Within PET-OMat-S (machine-learned potential), Nb4VRu (space group #123) is found to have a lowest ω_opt(Γ) (< 0 if imaginary) of 75.87 cm-1.

LaPt2Ga (space group #194) was studied in PBEsol, where its lowest ω_opt(Γ) (< 0 if imaginary) equals 46.23 cm-1.

Within MACE-MPA-0+D3(BJ) (machine-learned potential), ordered Sb2Se0.5Te2.5 (space group #10) is found to have a lowest ω_opt(Γ) (< 0 if imaginary) of 51.26 cm-1.

Within PBEsol, NbCrGaC (space group #186) is found to have a lowest ω_opt(Γ) (< 0 if imaginary) of 91.93 cm-1.

MgNb2S4 (space group #58) was studied in PBEsol, where its lowest ω_opt(Γ) (< 0 if imaginary) equals 58.07 cm-1.

Within SevenNet-l3i5 (machine-learned potential), Mg2Sc3Pd4 (space group #164) is found to have a lowest ω_opt(Γ) (< 0 if imaginary) of 28.20 cm-1.

Zr4VCN4 (space group #107) was studied in SevenNet-l3i5 (machine-learned potential), where its lowest ω_opt(Γ) (< 0 if imaginary) equals -90.23 cm-1.

Within MACE-MPA-0 (machine-learned potential), BaLa8Ir4 (space group #12) is found to have a lowest ω_opt(Γ) (< 0 if imaginary) of 18.46 cm-1.

Co2Ge3O8 (space group #12) was studied in PET-OMat-S (machine-learned potential), where its lowest ω_opt(Γ) (< 0 if imaginary) equals 137.5 cm-1.

Nb4Pt (space group Fmmm) was studied in SevenNet-l3i5 (machine-learned potential), where its lowest ω_opt(Γ) (< 0 if imaginary) equals 48.81 cm-1.

Within PET-OMat-S (machine-learned potential), In2V2O7 (space group #12) is found to have a lowest ω_opt(Γ) (< 0 if imaginary) of 106.5 cm-1.

CdSnAsSb (space group #9) was studied in PET-MAD-S 1.6+D3(BJ) (machine-learned potential), where its lowest ω_opt(Γ) (< 0 if imaginary) equals 39.32 cm-1.

Within SevenNet-l3i5 (machine-learned potential), BaIrRhB2 (space group #119) is found to have a lowest ω_opt(Γ) (< 0 if imaginary) of 44.56 cm-1.

Mg5Rh6Sn (space group #65) was studied in MACE-MPA-0 (machine-learned potential), where its lowest ω_opt(Γ) (< 0 if imaginary) equals 84.04 cm-1.

ordered In0.8Ga0.2P0.2Sb0.8 (space group #8) was studied in PBEsol, where its lowest ω_opt(Γ) (< 0 if imaginary) equals 35.73 cm-1.

PdV2S2Se4 (space group #12) was studied in rVV10, where its lowest ω_opt(Γ) (< 0 if imaginary) equals 72.10 cm-1.

Within PBEsol, Sc6Ge2PTe3 (space group #12) is found to have a lowest ω_opt(Γ) (< 0 if imaginary) of 85.59 cm-1.

Co7Ni2 (space group #162) was studied in PBEsol, where its lowest ω_opt(Γ) (< 0 if imaginary) equals 132.7 cm-1.

MgFe2 (space group #194) was studied in PBEsol, where its lowest ω_opt(Γ) (< 0 if imaginary) equals 77.86 cm-1.

Within PET-OMat-S (machine-learned potential), Ag2Cr2SiS6 (space group #12) (remark: not the ground state) is found to have a lowest ω_opt(Γ) (< 0 if imaginary) of 30.24 cm-1.

Within LDA, cadmium orthostannate (space group #12) is found to have a lowest ω_opt(Γ) (< 0 if imaginary) of 68.85 cm-1.

Sc4GaC2Bi (space group #187) was studied in PET-OMat-S (machine-learned potential), where its lowest ω_opt(Γ) (< 0 if imaginary) equals 55.12 cm-1.

Within PET-MAD-S 1.6 (machine-learned potential), Hf2CSb (space group #166) is found to have a lowest ω_opt(Γ) (< 0 if imaginary) of 99.68 cm-1.

InSnBi (space group I4mm) was studied in PET-OMat-S (machine-learned potential), where its lowest ω_opt(Γ) (< 0 if imaginary) equals 46.02 cm-1.

Within PBEsol, Rb5Cl4I (space group I4/mmm) is found to have a lowest ω_opt(Γ) (< 0 if imaginary) of 19.46 cm-1, a relative permittivity εr (electronic contribution, averaged over directions) of 2.486, a n∞ (orientational average) of 1.577 and a birefringence Δn (ne − no) of -0.007.

Zn2In2O5 (space group #160) was studied in MACE-MPA-0 (machine-learned potential), where its lowest ω_opt(Γ) (< 0 if imaginary) equals 59.28 cm-1.

Sc5IrIn4 (space group P4/mmm) was studied in MACE-MPA-0 (machine-learned potential), where its lowest ω_opt(Γ) (< 0 if imaginary) equals 42.12 cm-1.

Ti2Ta (space group P6/mmm) was studied in PBEsol, where its lowest ω_opt(Γ) (< 0 if imaginary) equals 74.87 cm-1.

Mg5Pt3 (space group I4/mcm) was studied in EAM (force field) (remark: doubtful: it relaxed to a cell whose proportions differ from the given one's by over 8%), where its lowest ω_opt(Γ) (< 0 if imaginary) equals -27.40 cm-1.

Within PET-OMat-S (machine-learned potential), NiAu5 (space group #12) is found to have a lowest ω_opt(Γ) (< 0 if imaginary) of 43.33 cm-1.

Within PBEsol, Hf3Ir3GaGe2 (space group P-62m) is found to have a lowest ω_opt(Γ) (< 0 if imaginary) of -41.76 cm-1.

Within PET-OMAD-S (machine-learned potential), ordered Rb0.2Na0.8I (space group #12) is found to have a lowest ω_opt(Γ) (< 0 if imaginary) of 32.30 cm-1.